Calculated properties

cubic Laves phase ZrW₂, (111) facet; DFT-PBEsol; electron work function 3.18 eV
TcCo₅Al₂ (#139); DFT-r2SCAN; modulus of rigidity (G) 100 GPa; Young's modulus (Y) 256 GPa
VCr₂C (#63); DFT-r2SCAN; total magnetic moment per atom 0.00 Bohr magnetons per atom
Hf₃ZrN₄ (#221), (100) facet; DFT-r2SCAN; surface formation energy 1.65 J/m²
B8 magnesium telluride, Co incorporated on the Mg sublattice; the study of a defect (r2SCAN+rVV10, against HSE06's band edges); formation energy of the defect with the Fermi level at mid-gap, under growth conditions that favour it 0.92 eV
CoBe₃ (#139); DFT-r2SCAN; {001} Wulff area fraction 11.3 %
V₅Ge₃ (#140); r2SCAN+rVV10; modulus of rigidity (G) 117 GPa; Young's modulus (Y) 277 GPa
zinc-blende InSb (F-43m); derived from HSE06, and from the study of doping limits (r2SCAN+rVV10, against HSE06's band edges); energy span from the hole-doping limit to the electron-doping limit 1.89 eV